{"formula": "AlBiSe", "sg": "P21/m", "xc": "r²SCAN+rVV10", "frequency of the highest phonon mode [cm-1]": 391, "mean phonon frequency [cm-1]": 164, "θD (from mean phonon frequency) [K]": 315, "largest phonon band gap [cm-1]": 64, "ZPVE [meV atom⁻¹]": 30.5, "specific isochoric heat capacity cv at T = 298 K [J/g·K]": 0.221}
{"formula": "arsenic(III) selenide", "sg": "R-3m", "experiment": "As2Se3 (amorphous): density = 4.62 g/cm³ (bulk glass); As2Se3 (phase not stated): cohesive energy = 2.93 eV per atom (heats of formation)", "xc": "r²SCAN+rVV10", "convex hull distance ΔE_hull [meV atom⁻¹]": 36, "E_coh [eV per atom]": 2.95, "density [g/cm3]": 5.56}
{"formula": "CdS5Zn4", "sg": "P3m1", "experiment": "Cd0.2Zn0.8S (alloy): electronic permittivity = 5.1 (infrared reflection)", "xc": "r2SCAN meta-GGA", "position of the strongest Raman peak [cm-1]": 346, "percentage share of the strongest Raman line in the spectrum's area": 39, "Raman efficiency of the strongest peak [×10⁻⁹ per cm per sr]": 79, "combined scattering efficiency of all Raman-active modes [×10⁻⁹ per cm per sr]": 200, "⟨ε∞⟩": 5.43}
{"formula": "Ir4PSi", "sg": "P4/mmm", "xc": "r2SCAN meta-GGA", "a-axis plasma energy [eV]": 8.5, "plasma energy along the c axis [eV]": 8.4}